Computed values

K2TaNbO6 [P4/mmm] was studied in DFT (LDA), where its bulk modulus B_0 equals 212 GPa.
Cs3RbF4 [Cmmm] was studied in PET-MAD-S 1.6 (machine-learned potential), where its bulk modulus B_0 equals 25 GPa.
NbTiGa6 [C2/m] was studied in PET-MAD-S 1.6 (machine-learned potential), where its bulk modulus B_0 equals 99 GPa.
Within PET-OMat-S (machine-learned potential), Cs2AgCrCl6 [P-3m1] is found to have a bulk modulus B_0 of 9 GPa.
Within DFT-PBEsol, fcc gold is found to have a bulk modulus B_0 of 168 GPa. In experiments on it, the bulk modulus is 169 GPa (polycrystal, hard-drawn).
Th2GaH4 [I4/mcm] was studied in DFT-r2SCAN, where its bulk modulus B_0 equals 104 GPa.
Within DFT-r2SCAN, Ti3AlN4 [R-3m] is found to have a bulk modulus B_0 of 287 GPa.
SnSi13 [R3] was studied in DFT-r2SCAN, where its bulk modulus B_0 equals 91 GPa.
Within MACE-MPA-0+D3(BJ) (machine-learned potential), cesium platinum iodide [Fm-3m] is found to have a bulk modulus B_0 of 11 GPa.
CoHf2 [Fm-3m] was studied in RPBE, where its bulk modulus B_0 equals 128 GPa.
Within MACE-MPA-0 (machine-learned potential), CeNi4Pb [Cmmm] is found to have a bulk modulus B_0 of 106 GPa.
Within DFT-PBE, Ni [Fm-3m] is found to have a bulk modulus B_0 of 203 GPa. Experiment gives it a bulk modulus of 177 GPa (298 K).
In2BSbAs2 [Imm2] was studied in PET-OMat-S (machine-learned potential), where its bulk modulus B_0 equals 57 GPa.
Mn2CoO3 [P-3m1] was studied in SevenNet-0 (machine-learned potential), where its bulk modulus B_0 equals 123 GPa.
Within MACE-MPA-0 (machine-learned potential), HfMoN2 [P-3m1] is found to have a bulk modulus B_0 of 260 GPa.
Within DFT-PBE, Mg4SnN4 [P-43m] is found to have a bulk modulus B_0 of 99 GPa.
Ga3Al3N5Sb [Cm] was studied in PET-OMAD-S (machine-learned potential), where its bulk modulus B_0 equals 127 GPa.
PdPtCo2O4 [C2/m] was studied in PET-OMAD-S (machine-learned potential), where its bulk modulus B_0 equals 240 GPa.
Within DFT-PBE, Ga2AlNAs2 [Pm] is found to have a bulk modulus B_0 of 80 GPa.
MgZn2O3 [P63mc] (in the CdZn2O3 lattice) was studied in DFT-PBEsol, where its bulk modulus B_0 equals 85 GPa.
cubic perovskite CaNbO3 was studied in DFT-PBE, where its bulk modulus B_0 equals 179 GPa.
wurtzite AlSb [P63mc] was studied in DFT-PBE, where its bulk modulus B_0 equals 49 GPa. Measurements on AlSb (F-43m) find a bulk modulus of 59.2 GPa.
LiCuCl2 [P4/mmm] was studied in SevenNet-l3i5 (machine-learned potential), where its bulk modulus B_0 equals 44 GPa.
Within DFT-PBE, TiSiO4 [F-43m] is found to have a bulk modulus B_0 of 112 GPa.